an O vacancy near the interface of amorphous HfO2 on amorphous Al2O3, 5.5 Å into the amorphous HfO2 from interface 1; TASK (remark: one site in one model; shallow levels aren't counted; a lower structure may be missing); stable charge with the Fermi level at the VBM of amorphous HfO2: 2 e; stable charge with the Fermi level at the CBM of amorphous HfO2: 0.00 e